[r2SCAN shifted to the HSE06 gap] Mg₃P₂ (P4₂/nmc, no. 137): refractive index at 589 nm (across c) = 2.78, refractive index at 589 nm (along c) = 2.76
[r2SCAN+rVV10] C₂HCuN₄O₂ (P2₁2₁2₁, no. 19): hole mass (along b) = 5.3 m_e, hole mass (along a) = 7.0 m_e, hole mass (along c) = 9.6 m_e
[r2SCAN shifted to the HSE06 gap] CuSnF₆ (P1̄, no. 2): refractive index at long wavelengths = 1.47, electronic permittivity = 2.15, refractive index at 589 nm = 1.48, birefringence at long wavelengths = 0.028, birefringence at 589 nm = 0.031, Abbe number = 70
[r2SCAN+U] AcCo₄O₈ (C2/m, no. 12): largest spin moment within a sphere = 1.00 μB
[r²SCAN] SrNi₄C (P6/mmm, no. 191): mean Bader charge (Sr) = 1.27 e, mean Bader charge (Ni) = -0.07 e, mean Bader charge (C) = -1.00 e
[r²SCAN] BaSr₂Au₄ (I4̄2d, no. 122): formation energy = -0.76 eV/atom
[r²SCAN] WMoC2 (Imm2): reflectance (450 nm) = 49 %, reflectance (550 nm) = 47 %, reflectance (633 nm) = 50 %, reflectance (650 nm) = 50 %
[r²SCAN] CaSe₂O₅ (Pbca, no. 61): mean Bader charge (Ca) = 1.67 e, mean Bader charge (Se) = 2.06 e, mean Bader charge (O) = -1.16 e